Simulation summary

Si(100)-(2×1), with one Cl on each dimer atom, reaction Cl* + Si2H6 → H* + SiH2(SiH3)Cl, 1.18 nm² cell, gas at 10 Pa | transition-state theory on optB88-vdW//r2SCAN+rVV10 (remark: r2SCAN+rVV10 missed its lab check on sticking probabilities; a lower, reacted state exists) | Arrhenius activation energy for reaction from the adsorbed state (250 °C) 1.46 eV | log10(k/s⁻¹) from the adsorbed state at 250 °C -3.0 | decadic logarithm of the reverse reaction rate constant, k in s⁻¹, at 250 °C 0.9 | decadic logarithm of the reaction probability per incident molecule at 250 °C -15.6